Calculated properties

Q: What does PET-MAD-S 1.6+D3(BJ) (machine-learned potential) give for ordered W₀.₅Mo₀.₅O₂ (P-3m1, no. 164)?
A: The C44 is 9.57 GPa and the ν_VRH is 0.229.

Task: estimate the r2SCAN result for cinnabar mercuric telluride.
Answer: C44 15.00 GPa, ν_VRH 0.216, vL (polycrystal) 1.813 km s⁻¹, transverse sound velocity vt of the polycrystalline aggregate 1.091 km s⁻¹ and Debye temperature from elastic wave velocities 112.4 K
When HgTe (F-43m) is measured, the Poisson's ratio is 0.35 (290 K, Hill average from single-crystal stiffnesses) and the longitudinal speed of sound is 2.76 km/s (298 K). When HgTe (cubic, F-43m) is measured, the Debye temperature is 143 K.

Task: estimate the SevenNet-l3i5 (machine-learned potential) result for GeZnSi₂O₆ (R3, no. 146) (remark: doubtful: it relaxed to a cell whose proportions differ from the given one's by over 8%).
Answer: C44 1.10 GPa and ν_VRH 0.267

Q: What does SevenNet-0 (machine-learned potential) give for KTlSnF₆ (P3m1, no. 156)?
A: The C44 is 7.60 GPa, the ν_VRH is 0.334, the vL (polycrystal) is 2.662 km s⁻¹, the transverse sound velocity vt of the polycrystalline aggregate is 1.329 km s⁻¹ and the Debye temperature from elastic wave velocities is 171.2 K.